Simulation summary

Task: estimate the rev-vdW-DF2 on r²SCAN+rVV10 geometries result for one In atom on free-standing pristine monolayer 1H-WSe$_2$, at 4% biaxial tension (remark: not checked against measurements).
Answer: out-of-plane migration barrier through the layer from the landing site 3.86 eV

Q: What does LAK on r²SCAN geometries give for C-doped BP (F-43m, 3.12% of P sites substituted, 1.3×10²¹ cm⁻³) (periodic array of neutral dopants, at the undoped r2SCAN lattice, no spin-orbit coupling) (remark: not checked against measurements)?
A: The dopant scattering strength for holes 0.43 eV from the band edge at scattering vector 0.69 Å⁻¹, as rms matrix element times cell volume is 24 eV Å³.

Task: estimate the HSE06-D3(BJ)//r²SCAN+rVV10 with a CCSD(T) cluster correction result for the etch step (*O)3Si(CH3) + HF(g) + H2O(g) → (*O)3SiF + CH4(g) + H2O(g) (HF replacing CH3, with H2O as the proton's relay) on α-cristobalite SiO2(101) with 4.9 single silanols per nm² (1.63 nm² cell) (remark: not checked against measurements).
Answer: total adsorption energy of the two co-adsorbed reactants (negative for exothermic adsorption) -1.20 eV

Task: estimate the harmonic transition-state theory on rev-vdW-DF2 result for bond scission in Ni(CH$_2$CHCH$_2$)$_2$* to give Ni(CH$_2$CHCH$_2$)* and CH$_2$CHCH$_2$* on Si-terminated NiSi$_2$(111) with a pre-existing Ni adlayer of 15.6 atoms per nm² (1.15 nm² cell) (remark: this method missed its lab check on clean surfaces' barriers; an adsorbed state may be short-lived; an earlier saddle may be higher).
Answer: log10 of the forward rate constant in s⁻¹ at 200 °C 12.8, log10 of the forward rate constant in s⁻¹ at 300 °C 12.9 and log10 of the forward rate constant in s⁻¹ at 400 °C 12.9

Task: estimate the result of a mean-field microkinetic model on rev-vdW-DF2 (worse than guessing on published processes) for ABC-type thermal ALD of Ir on Ir(211) (A = Ir(MeCp)(chd), B = O$_2$, C = H$_2$) (doses: 10 Pa for 2 s then 100 Pa for 10 s then 100 Pa for 10 s, with 5 s purges, chd: 1,3-cyclohexadiene) (remark: this model missed its lab check; every site acts as a step edge in the model; the precursor already loosens a ligand as it lands; the model has no sink for the precursor's carbon, so any that stays limits growth; no growth of Ir; that may be false, as this functional puts deposition too far uphill; not yet steady; a gap in growth may be false, as a full layer can jam in the model).
Answer: net Ir GPC at 100 °C 0.00 atoms/nm²

Task: estimate the PBEsol on rescaled r²SCAN geometries result for a freestanding NW (wire axis ∥ [10$\bar{1}$0], D = 0.48 nm) of rhenium (P6$_3$/mmc, no. 194) (6 atoms per repeat, 300 K, current along the wire) (remark: not checked against measurements; functionals differ widely on its moments).
Answer: Sharvin conductance 1.45 G₀, area-normalized ballistic conductance 0.614 ×10¹⁵ S/m², specific ballistic conductance (G/A) divided by its bulk value 0.531 and conductivity ratio σ/σ$_{bulk}$ assuming equal, constant relaxation times 0.167

Task: estimate the RPBE//r²SCAN+rVV10 result for the reaction In(CH3)2* + H* → InCH3* + CH4(g) (elimination from an adsorbed fragment; the group's CH3 leaves with the other site's H) at two bonded surface atoms (In-H and N-In(CH3)2) on InN (10$\bar{1}$0) surface, otherwise clean (1.61 nm² cell) (remark: not checked against measurements; the surface rearranged as it relaxed).
Answer: energy cost of desorbing the gaseous product from the surface -0.12 eV

Task: estimate the HSE06 result for Ti on Hf's site next to interstitial N in monoclinic HfO2 (P21/c) (charge +2, spin 1/2, about C1 symmetry, nucleus: Ti with 7 O at 1.88 to 2.22 Å and 1 N at 2.59 Å, part of the defect, 2.59 Å from the atom with the most spin).
Answer: Voronoi spin population of the atom 0.003 electrons, s-orbital spin population in the atom's PAW sphere 0.001 electrons and atomic d spin population ρ$_d$ (PAW sphere) 0.002 electrons

Task: estimate the r²SCAN on PBEsol geometries result for F randomly substituted for Cu in copper (Fm$\bar{3}$m, no. 225) (2.9 per 100 lattice sites) (remark: many defects may have changed form on relaxing).
Answer: approximate Cu share of the projected DOS at the Fermi level 99 % and approximate F share of the projected DOS at the Fermi level 1 %

Q: What does PBEsol on HSE06 geometries give for $\mathrm{K_{Ga}}$ in β-gallium oxide (charge +2, spin 2, on the Ga site with 4 O at a mean 1.84 Å, about C1 symmetry, nucleus: K with 5 O at 2.23 to 3.12 Å, part of the defect, 2.23 Å from the atom with the most spin) (remark: a lower, rearranged state exists; the ground state is unsure)?
A: The eQV_zz/h for the potassium-39 nucleus is 2.58 MHz and the Voronoi spin population of the atom is 0.076 electrons.

Q: What does optB88-vdW//rev-vdW-DF2 give for Co(PF$_3$)$_3$(a) → Co(PF$_3$)$_2$(a) + PF$_3$(a) on the cobalt (0001) surface (remark: this method puts whole depositions too far uphill; a bond is so stretched that an adsorbate may be little more than its pieces; a ligand is bound by another atom than usual)?
A: The reaction energy relative to isolated adsorbed species, without coadsorbate interactions is -0.18 eV.

Q: What does HSE06 on r²SCAN geometries give for crystalline InGaZnO$_4$ (R3m) at a substitutional Sc doping level of 1.4×10²¹/cm³ (Zn-site fraction 11.1%) (crystal with Ga and Zn in separate layers, periodic array of neutral dopants, at the undoped r2SCAN lattice, no spin-orbit coupling) (remark: not checked against measurements)?
A: The band velocity at the Fermi surface normalized to the undoped band's (corrected for the dopant array's band folding) is 1.02, the retained spectral weight (unfolded band, Fermi surface) is 99 %, the Sc-projected weight of the band at E$_F$ is 0.7 % and the wavefunction weight of the undoped band on the replaced atom at k$_F$ is 0.9 %.

Task: estimate the r2SCAN result for an ordered alloy formed by replacing 1 out of every 16 Mo atoms with Be in molybdenum (Im$\bar{3}$m, no. 229) (neutral Mo15Be cell of symmetry Pm-3m) (remark: good to about 1 Å³).
Answer: misfit volume per Be solute atom with respect to the pure host -5.1 Å^3

Task: estimate the BEEF-vdW on rev-vdW-DF2 geometries result for an ordered monolayer of the phosphonic acid C12H27O3P (R-PO(OH)2 → RPO3* + H2, R = dodecyl) on bare Ag(111) substrate (3.97 molecules per nm², 2 per cell) (remark: this kind of calculation missed its lab check; such changes were mostly too negative).
Answer: ΔWF upon coating 0.81 eV

Q: What does r2SCAN give for a Zn atom (bonded to 4 O; 2.43 Å from the defect) at interstitial H (charge +1; as a hydroxyl; nearest metals Zn at 2.4 Å, In at 2.6 Å, In at 2.8 Å, In at 2.9 Å and In at 3.0 Å) in In-Zn-O in the amorphous phase (In:Zn at. ratio 2:1) (remark: not checked against measurements; a learned potential made the glass; the structure isn't a minimum in HSE06; without the cell's charged background, about 0.2 eV higher per unit of positive charge; with the core hole its sign may differ)?
A: The initial-state contribution to the Zn 1s binding energy shift from the average over Zn atoms in the defect-free film is 0.14 eV and the change in the atom's initial-state Zn 1s binding energy on introducing the defect is -0.03 eV.

Q: What does r²SCAN+rVV10//rev-vdW-DF2 give for Ni(CH2CHCH2)Cp adsorbed on Ni-terminated δ-Ni2Si(100) (axes b < a < c) precovered with 5.7 CH3 per nm² (1.05 nm² cell) (remark: the same calculation in rev-vdW-DF2 missed its lab check on clean surfaces)?
A: The formation energy against Ni(CH2CHCH2)Cp(g) is -0.79 eV.

Q: What does HSE06 give for the ($\mathrm{Ca_{Al}}$ + $\mathrm{Ca_{Al}}$) complex in corundum (alumina) (in its lowest form at each charge) (remark: the supercell may bias an open shell's anisotropy; not checked against measurements)?
A: The strain derivative of the defect formation energy, dE_f/dε, for biaxial tension in the (001) plane, q = -1, E$_F$ at the VBM is -824 meV/%, the minimum ∂E$_{form}$/∂ε over orientations, uniaxial tension along [100] with lateral relaxation, charge state -1, Fermi level at E$_v$ is -339 meV/% and the max. dE_f/dε over orientations (uniaxial stress ∥ [100], tensile ε > 0, q = -1, E$_F$ = E$_{VBM}$) is -254 meV/%.

Task: estimate the TASK result for O interstitial near the Si(001) interface with Al$_2$O$_3$ (5.2 Å into the amorphous Al2O3 from interface 2, the lower (001) face of Si against Al2O3, bonded to 2 Al + 1 O at charge 0, bonded to 3 Al at charge -2) (remark: one site in one model; one charge is only metastable; its depth differs with its charge; the same calculation in HSE06 missed its lab check).
Answer: 0/-2 trap level above the silicon valence band edge -1.71 eV

Task: estimate the HISS result for interstitial P in zinc-blende InP (F-43m) (net spin 0 μB at charge +1 and 1 μB at charge 0) (remark: a lower electronic state was found; other motions may carry the capture; one vibration describes it poorly; from an extrapolated curve; such barriers missed their lab check, and real ones can be far lower).
Answer: Marcus barrier for hole capture in charge state 0 0.00 eV

Q: What does LAK on r²SCAN geometries give for a Zn atom (bonded to 4 O at 1.90 to 2.12 Å) in amorphous In-Ga-Zn oxide (In:Ga:Zn = 5:1:6) (defect-free, quenched sample 6) (remark: such values missed their lab check; a learned potential made the glass)?
A: The ⁶⁷Zn C_Q is 28.7 MHz.

Q: What does harmonic transition-state theory on rev-vdW-DF2 give for the dissociation of adsorbed CHCHCHCHCHC into adsorbed CHCCHCHCHC and H on the Al/Ru-terminated RuAl(110) surface (remark: this method missed its lab check on barriers)?
A: The log10 of the forward rate constant in s⁻¹ at 200 °C is 8.5, the log10 of the forward rate constant in s⁻¹ at 300 °C is 9.4, the log10 of the forward rate constant in s⁻¹ at 400 °C is 10.1 and the log10 k$_b$ (s⁻¹ per site, unit coverages) at 300 °C is 2.9.

Q: What does r2SCAN give for diffusion of the pair of substitutional S and a vacancy on Si sites along the Σ11 (113)[1-10] symmetric tilt grain boundary in fluorite CoSi2 (remark: not checked against measurements; a lower path may exist)?
A: The migration barrier E$_m$, [1$\bar{1}$0] direction is 1.78 eV, the migration barrier E$_m$, [33$\bar{2}$] direction is 2.51 eV, the minimum migration barrier over directions, relative to the bulk value is -0.31 eV and the migration barrier in the easiest direction minus the bulk's, plus the segregation energy is -1.83 eV.

Task: estimate the r2SCAN result for a Ga atom (bonded to 5 O; 3.86 Å from the defect) at an O vacancy holding one H (charge +1; as H on metal; the missing O was bonded to 1 In and 3 Ga; nearest metals Ga at 1.9 Å, Ga at 2.1 Å, Ga at 2.5 Å, In at 2.5 Å and Ga at 3.2 Å) in amorphous In-Ga-Zn oxide (In:Ga:Zn = 1:4:1) (remark: such values missed their lab check; a learned potential made the glass).
Answer: ⁷¹Ga NMR quadrupolar coupling parameter C_Q -17.9 MHz and asymmetry parameter of the nuclear quadrupole interaction 0.47

Q: What does rev-vdW-DF2 give for cyclo[CCHCHCHCCHCHCH](ads) → CHCHCCHCHCHCCH(ads) on Rh(100)?
A: The length of the breaking C-C bond at the TS is 1.92 Å, the ν‡ (magnitude of the imaginary frequency, fixed slab) is 565 cm-1, the transition-state net Bader charge of the adsorbate is -0.64 e and the ΔZPE‡ (forward) is -0.08 eV.